Calculated properties

| crystal | system | theory | Q$_{Bader}$ of Pt (ground state) [e] | QTAIM charge of Pt in the presence of the core hole, including the hole's charge [e] | max–min spread in initial-state Pt 4f7/2 chemical shifts among like atoms [eV] |
|---|---|---|---|---|---|
| clean Pt(111) surface | surface Pt atom (bonded to 9 Pt, and to 2 C of the adsorbate; 0.1 Å above the adsorbate-free surface's top heavy atom; one of 2 alike) beside intact adsorbed aniline, coverage 0.94 per nm² | r2SCAN on r2SCAN+rVV10 geometries | 0.03 | 0.07 | 0.14 |